First-principles data

Ca₂Pt₃O₈ in R-3m, N on the O site (N_O), 6c site (0, 0, 0.1), in equilibrium with the host's decomposition products; r²SCAN with HSE06 band edges (remark: further charges may be stable); formation energy with Fermi level at valence band top (charge -1) 4.11 eV
hexagonal La₂O₃ in P-3m1, N-Al pair (N_O–Al_La); HSE; transition level above valence band (+4/+2) 1.94 eV; transition level below conduction band (+4/+2) 3.37 eV; transition level above valence band (+2/-1) 2.30 eV; transition level below conduction band (+2/-1) 3.00 eV